First-principles data

Ge3Sn3Se2Te4 (C2/m, no. 12) was studied in HISS, where its volume equals 28.5 Å³ per atom.

TlCu3Se2 (C2/m, no. 12) was studied in HISS, where its volume equals 20.2 Å³ per atom.

Within DFT (PBEsol), Al6As5Sb (P-4m2) (at 1 GPa) is found to have a volume of 23.6 Å³ per atom.

Within r2SCAN meta-GGA, In3GaAlP5 (Cm, no. 8) (at 2 GPa) is found to have a volume of 22.9 Å³ per atom.